[Hf(C₂H₄NO₂)(OH)₄]− in water, octahedral, singlet, ligand bound by 1 amine N and 1 carboxyl O; ligand, in any protonation state: glycinate
functional: B3LYP-D4/C-PCM with 12 explicit outer waters
average bond distance between Hf and the carboxyl O of the ligand: 2.221 Å
average distance from hafnium to the coordinated amino nitrogen: 2.390 Å
mean bond length ⟨Hf–OH⟩: 2.064 Å
number of solute–H···OH₂ hydrogen bonds to the outer waters: 5
count of accepted hydrogen bonds from outer-sphere water: 9

aqueous [Hf(C6H6O7)(H2O)5]²⁺, dodecahedral, singlet, ligand bound by 1 alcohol OH and 2 carboxyl O, protonated at carboxyl O and coordinated alcohol O; ligand, in any protonation state: citrate
functional: B3LYP-D4/C-PCM with 12 explicit outer waters
average bond distance between Hf and the carboxyl O of the ligand: 2.151 Å
mean bond length from Hf to the ligand's alcohol OH: 2.239 Å
d_avg(Hf–OH₂): 2.230 Å
number of solute–H···OH₂ hydrogen bonds to the outer waters: 10
count of accepted hydrogen bonds from outer-sphere water: 3